First-principles data

compound & space group & system & theory & remark & result \\
\hline
cubic Co$_{3}$CuGa$_{4}$ & Im-3m & (1 1 0) face & r2SCAN & on the CoGa side of (110), next to Co & activation barrier E$_{a}$ for H$_{2}$(ads) dissociation calculated with the r2SCAN functional 0.13 eV; r2SCAN transition-state energy for H$_{2}$ dissociation -0.18 eV; r2SCAN energy of H$_{2}$ fragments coadsorbed on neighboring sites -0.37 eV \\
orthorhombic RuSbAs & Pmn2$_{1}$ & (1 1 0) face & r2SCAN & on (110), next to Ru & activation barrier E$_{a}$ for H$_{2}$(ads) dissociation calculated with the r2SCAN functional 0.12 eV; r2SCAN transition-state energy for H$_{2}$ dissociation -0.52 eV; r2SCAN energy of H$_{2}$ fragments coadsorbed on neighboring sites -0.52 eV \\
orthorhombic La$_{3}$GeTe$_{2}$ & Fddd & (0 1 0) face & r2SCAN & on (010), next to Ge and La & activation barrier E$_{a}$ for H$_{2}$(ads) dissociation calculated with the r2SCAN functional 0.42 eV; activation barrier E$_{a}$ for dissociative adsorption of H$_{2}$(g) calculated with the r2SCAN functional 0.27 eV; r2SCAN energy of H$_{2}$ fragments coadsorbed on neighboring sites 0.07 eV; r2SCAN transition-state energy for H$_{2}$ dissociation 0.27 eV \\
ilmenite-type ZnSiO3 & R-3 & (0001) surface & r2SCAN & on (0001), next to O and Zn & activation barrier E$_{a}$ for H$_{2}$(ads) dissociation calculated with the r2SCAN functional 0.76 eV; activation barrier E$_{a}$ for dissociative adsorption of H$_{2}$(g) calculated with the r2SCAN functional 0.63 eV; r2SCAN energy of H$_{2}$ fragments coadsorbed on neighboring sites 0.01 eV; r2SCAN transition-state energy for H$_{2}$ dissociation 0.63 eV \\
tetragonal Rh$_{2}$Cu$_{2}$Zn$_{2}$Ge & I4/mmm & (1 1 0) face & r2SCAN & on (110), next to Rh & activation barrier E$_{a}$ for H$_{2}$(ads) dissociation calculated with the r2SCAN functional 0.01 eV; r2SCAN transition-state energy for H$_{2}$ dissociation -0.46 eV \\
rhombohedral SrLaPTe & R3m & (11-20) face & r2SCAN & on (11−20), next to La and P & activation barrier E$_{a}$ for H$_{2}$(ads) dissociation calculated with the r2SCAN functional 0.18 eV; r2SCAN transition-state energy for H$_{2}$ dissociation 0.00 eV \\
rhombohedral Zr$_{5}$C$_{4}$ & R-3m & (0001) face & r2SCAN & on (0001), next to Zr & activation barrier E$_{a}$ for H$_{2}$(ads) dissociation calculated with the r2SCAN functional 0.08 eV; r2SCAN energy of H$_{2}$ fragments coadsorbed on neighboring sites -2.56 eV; r2SCAN transition-state energy for H$_{2}$ dissociation -0.09 eV \\
tetragonal LiPd$_{2}$ScTe$_{2}$ & I-42d & (1 0 1) face & r2SCAN & on (101), next to Pd & activation barrier E$_{a}$ for H$_{2}$(ads) dissociation calculated with the r2SCAN functional 0.22 eV; r2SCAN transition-state energy for H$_{2}$ dissociation -0.08 eV; r2SCAN energy of H$_{2}$ fragments coadsorbed on neighboring sites -0.12 eV \\
monoclinic Co$_{4}$GeP$_{3}$ & P2$_{1}$/m & (1 0 0) face & r2SCAN & on (100), next to Co & activation barrier E$_{a}$ for H$_{2}$(ads) dissociation calculated with the r2SCAN functional 0.05 eV; r2SCAN transition-state energy for H$_{2}$ dissociation -0.38 eV \\
monoclinic Li$_{5}$NbO$_{5}$ & C2/m & (1 1 0) face & r2SCAN & on (110), next to Nb and O & activation barrier E$_{a}$ for H$_{2}$(ads) dissociation calculated with the r2SCAN functional 0.67 eV; activation barrier E$_{a}$ for dissociative adsorption of H$_{2}$(g) calculated with the r2SCAN functional 0.56 eV; r2SCAN transition-state energy for H$_{2}$ dissociation 0.56 eV \\
Th8Zn5Ga3Si10 & Amm2 & (001) surface & r2SCAN & on the first side of (001), next to Si and Th & activation barrier E$_{a}$ for H$_{2}$(ads) dissociation calculated with the r2SCAN functional 0.36 eV; activation barrier E$_{a}$ for dissociative adsorption of H$_{2}$(g) calculated with the r2SCAN functional 0.23 eV; r2SCAN energy of H$_{2}$ fragments coadsorbed on neighboring sites 0.07 eV; r2SCAN transition-state energy for H$_{2}$ dissociation 0.23 eV \\
Pd6Ge2Bi & P-62m & (10-11) surface & r2SCAN & on the second side of (10−11), next to Pd & activation barrier E$_{a}$ for H$_{2}$(ads) dissociation calculated with the r2SCAN functional 0.23 eV; r2SCAN transition-state energy for H$_{2}$ dissociation -0.16 eV; r2SCAN energy of H$_{2}$ fragments coadsorbed on neighboring sites -0.57 eV \\
tetragonal La$_{5}$Al$_{4}$Br$_{4}$ & I4/mcm & (0 0 1) face & r2SCAN & on (001), nearest to La & activation barrier E$_{a}$ for H$_{2}$(ads) dissociation calculated with the r2SCAN functional 0.18 eV; activation barrier E$_{a}$ for dissociative adsorption of H$_{2}$(g) calculated with the r2SCAN functional 0.08 eV; r2SCAN transition-state energy for H$_{2}$ dissociation 0.08 eV \\
rhombohedral RhPdCu$_{2}$ZnAl$_{3}$ & R3m & (01-18) face & r2SCAN & on the second side of (01−18), next to Rh & activation barrier E$_{a}$ for H$_{2}$(ads) dissociation calculated with the r2SCAN functional 0.02 eV; r2SCAN transition-state energy for H$_{2}$ dissociation -0.29 eV; r2SCAN energy of H$_{2}$ fragments coadsorbed on neighboring sites -0.49 eV \\
monoclinic Rh$_{2}$SnAs & P2$_{1}$/c & (0 1 0) face & r2SCAN & on (010), next to Rh & activation barrier E$_{a}$ for H$_{2}$(ads) dissociation calculated with the r2SCAN functional 0.11 eV; r2SCAN transition-state energy for H$_{2}$ dissociation -0.06 eV; r2SCAN energy of H$_{2}$ fragments coadsorbed on neighboring sites -0.20 eV \\
cubic Mg$_{3}$Pd$_{20}$Si$_{6}$ & Fm-3m & (1 1 1) face & r2SCAN & on (111), next to Pd & activation barrier E$_{a}$ for H$_{2}$(ads) dissociation calculated with the r2SCAN functional 0.30 eV; r2SCAN transition-state energy for H$_{2}$ dissociation -0.02 eV; r2SCAN energy of H$_{2}$ fragments coadsorbed on neighboring sites -0.71 eV \\
monoclinic RbTi$_{5}$O$_{8}$ & C2/m & (2 0 -1) face & r2SCAN & on (20−1), next to Ti & activation barrier E$_{a}$ for H$_{2}$(ads) dissociation calculated with the r2SCAN functional 0.23 eV; activation barrier E$_{a}$ for dissociative adsorption of H$_{2}$(g) calculated with the r2SCAN functional 0.03 eV; r2SCAN energy of H$_{2}$ fragments coadsorbed on neighboring sites -0.56 eV; r2SCAN transition-state energy for H$_{2}$ dissociation 0.03 eV \\
hexagonal Ni$_{5}$Cu$_{6}$Ga & P6$_{3}$ & (0001) face & r2SCAN & on the Ni2Ga side of (0001), next to Ni & activation barrier E$_{a}$ for H$_{2}$(ads) dissociation calculated with the r2SCAN functional 0.11 eV; r2SCAN transition-state energy for H$_{2}$ dissociation -0.10 eV; r2SCAN energy of H$_{2}$ fragments coadsorbed on neighboring sites -0.67 eV \\
orthorhombic TiGeSi & Fdd2 & (1 1 3) face & r2SCAN & on the second side of (113), next to Ti & activation barrier E$_{a}$ for H$_{2}$(ads) dissociation calculated with the r2SCAN functional 0.35 eV; r2SCAN transition-state energy for H$_{2}$ dissociation -0.03 eV \\
tetragonal Mg$_{2}$RhAgSb$_{2}$ & P-42m & (0 0 1) face & r2SCAN & on (001), next to Ag, Mg and Rh & activation barrier E$_{a}$ for H$_{2}$(ads) dissociation calculated with the r2SCAN functional 1.09 eV; activation barrier E$_{a}$ for dissociative adsorption of H$_{2}$(g) calculated with the r2SCAN functional 0.97 eV; r2SCAN energy of H$_{2}$ fragments coadsorbed on neighboring sites 0.16 eV; r2SCAN transition-state energy for H$_{2}$ dissociation 0.97 eV \\
MnRh2GaAl3 & R3m & (01-15) surface & r2SCAN & on the second side of (01−15), next to Rh & activation barrier E$_{a}$ for H$_{2}$(ads) dissociation calculated with the r2SCAN functional 0.07 eV; r2SCAN transition-state energy for H$_{2}$ dissociation -0.38 eV \\
rhombohedral Ni$_{9}$Zn$_{2}$Ga$_{6}$Al & R-3 & (11-26) face & r2SCAN & on (11−26), next to Ni & activation barrier E$_{a}$ for H$_{2}$(ads) dissociation calculated with the r2SCAN functional 0.13 eV; r2SCAN transition-state energy for H$_{2}$ dissociation -0.02 eV; r2SCAN energy of H$_{2}$ fragments coadsorbed on neighboring sites -0.66 eV \\
tetragonal CaPdAs & I4$_{1}$md & (1 1 2) face & r2SCAN & on the Pd side of (112), next to Pd & activation barrier E$_{a}$ for H$_{2}$(ads) dissociation calculated with the r2SCAN functional 0.00 eV; r2SCAN transition-state energy for H$_{2}$ dissociation -0.13 eV \\
cubic TiNiCuSn & F-43m & (1 1 0) face & r2SCAN & on (110), next to Ni and Ti & activation barrier E$_{a}$ for H$_{2}$(ads) dissociation calculated with the r2SCAN functional 0.29 eV; r2SCAN transition-state energy for H$_{2}$ dissociation -0.10 eV \\
ScHf6TaGe16 & C2 & (130) surface & r2SCAN & on the HfTaGe6 side of (130), next to Ta & activation barrier E$_{a}$ for H$_{2}$(ads) dissociation calculated with the r2SCAN functional 0.37 eV; r2SCAN transition-state energy for H$_{2}$ dissociation -0.19 eV \\
tetragonal SrRhGe$_{3}$ & I4mm & (1 0 0) face & r2SCAN & on (100), next to Rh & activation barrier E$_{a}$ for H$_{2}$(ads) dissociation calculated with the r2SCAN functional 0.11 eV; r2SCAN transition-state energy for H$_{2}$ dissociation -0.26 eV; r2SCAN energy of H$_{2}$ fragments coadsorbed on neighboring sites -0.31 eV \\
cubic FeCoSi$_{2}$ & Fm-3m & (1 1 0) face & r2SCAN & on (110), next to Co & activation barrier E$_{a}$ for H$_{2}$(ads) dissociation calculated with the r2SCAN functional 0.24 eV; activation barrier E$_{a}$ for dissociative adsorption of H$_{2}$(g) calculated with the r2SCAN functional 0.12 eV; r2SCAN transition-state energy for H$_{2}$ dissociation 0.12 eV \\
monoclinic Ba$_{2}$LaTaO$_{6}$ & P2$_{1}$/c & (0 1 0) face & r2SCAN & on (010), next to Ba, La and O & activation barrier E$_{a}$ for H$_{2}$(ads) dissociation calculated with the r2SCAN functional 0.08 eV; r2SCAN transition-state energy for H$_{2}$ dissociation -0.05 eV \\
cubic AlTi$_{7}$N$_{8}$ & Fm-3m & (1 0 0) face & r2SCAN & on the AlTi3N4 side of (100), next to N and Ti & activation barrier E$_{a}$ for H$_{2}$(ads) dissociation calculated with the r2SCAN functional 0.85 eV; activation barrier E$_{a}$ for dissociative adsorption of H$_{2}$(g) calculated with the r2SCAN functional 0.69 eV; r2SCAN energy of H$_{2}$ fragments coadsorbed on neighboring sites 0.54 eV; r2SCAN transition-state energy for H$_{2}$ dissociation 0.69 eV \\
rhombohedral Mg$_{2}$Be$_{17}$ & R-3m & (10-11) face & r2SCAN & on the Be side of (10−11), next to Be & activation barrier E$_{a}$ for H$_{2}$(ads) dissociation calculated with the r2SCAN functional 0.26 eV; r2SCAN transition-state energy for H$_{2}$ dissociation 0.00 eV; r2SCAN energy of H$_{2}$ fragments coadsorbed on neighboring sites -1.31 eV \\
tetragonal K$_{2}$CaSnO$_{4}$ & I-4 & (1 0 0) face & r2SCAN & on (100), next to Ca, K and O & activation barrier E$_{a}$ for H$_{2}$(ads) dissociation calculated with the r2SCAN functional 0.24 eV; r2SCAN energy of H$_{2}$ fragments coadsorbed on neighboring sites -0.24 eV \\
tetragonal AcRhAsO & P4/nmm & (1 0 2) face & r2SCAN & on (102), next to Rh & activation barrier E$_{a}$ for H$_{2}$(ads) dissociation calculated with the r2SCAN functional 0.26 eV; r2SCAN transition-state energy for H$_{2}$ dissociation 0.16 eV; r2SCAN energy of H$_{2}$ fragments coadsorbed on neighboring sites 0.13 eV \\